Q: What does r²SCAN+rVV10 give for a rearranged form of bare monoclinic ZrO2(001), after adsorbing 2.8 HBr per nm² (1.07 nm² cell) (remark: a rebuilt layer, which a real surface needn't reach; from a provisional projection)?
A: The mean ICOHP per Br-Zr bond, added Br with 2 Zr neighbors is -2.61 eV and the mean Br-Zr bond order (ICOBI) for added Br bonded to 2 Zr is 0.46.